Formula & System & Method & Remark & E_rem, lowest value among the sites found, any ligands sourced from the surface [eV] \\
\hline
rearranged F-bearing amorphous Al2O3 surface in which 3.6 O atoms per nm² have each been replaced by 2 F & removal of one surface atom as AlF3(g), 1.11 nm² cell & r²SCAN+rVV10 & not checked against measurements; a rebuilt layer, which a real surface needn't reach; an upper bound; one patch of a glass that a learned potential made & 3.34 \\
initially bare Si0.5Ge0.5(100), with buckled dimers (p(2×2)), after adsorbing 0.8 HCl per nm² & removal of one surface atom as GeH(g), 1.23 nm² cell & r²SCAN+rVV10 & not checked against measurements; an upper bound; one random arrangement of the alloy & 5.84 \\